DFT results

Q: What does LAK on r²SCAN geometries give for an O atom (bonded to 2 In and 1 Zn; 3.14 Å from the defect) at an O vacancy holding one H (charge +1; as H on metal; the missing O was bonded to 2 Ga and 2 Zn; nearest metals Zn at 1.6 Å, Zn at 2.2 Å, Ga at 2.3 Å, Ga at 2.6 Å and Ga at 3.5 Å) in amorphous InGaZnO4 cooled from the melt at 3 K/ps (remark: such values missed their lab check; a learned potential made the glass)?
A: The C_Q (e²qQ/h) of ¹⁷O is 4.59 MHz.